| formula | space group | case | functional | calculated band gap [eV] | expt. |
|---|---|---|---|---|---|
| AgSn | #63 | - | HISS | 0.00 | - |
| zinc-blende CdS | F-43m | -1.5% uniaxial strain along [111] | DFT-r2SCAN | 1.49 | unstrained CdS (cubic, F-43m): band gap = 2.5 eV (298 K) |
| O₁₂V₆W | #148 | keeping the In₆WO₁₂ lattice | HSEsol | 2.28 | - |
| WInO4 | Cmmm | +1% biaxial strain in the (001) plane | TPSS | 0.00 | - |
| PtHgF6 | R-3 | - | PBEsol+U | 1.75 | - |
| Se₃Ti₂ | #167 | +1% biaxial strain in (0001), no Poisson relaxation | GFN1-xTB (tight binding) | 0.00 | - |
| InO₃Sb | #62 | - | HSE12 | 3.27 | - |
| Fe3CoNi2Zn2N2 | Fmmm | - | PBEsol+DMFT | 0.00 | - |
| TiHf2O6 | P-31m | - | r²SCANh | 3.49 | - |
| C40 CrSi₂ | - | +3% strain applied along the [11-20] axis | mBJ | 0.52 | unstrained CrSi2 (C40, P6222): band gap = 0.35 eV (thermal gap, resistivity and Hall effect) |
| Cd4HgS4Te | Imm2 | +2% biaxial strain in the (001) plane | DD-r²SCANH+SOC | 1.30 | - |
| AlCuPtRh | #47 | - | PBEsol+DMFT | 0.00 | - |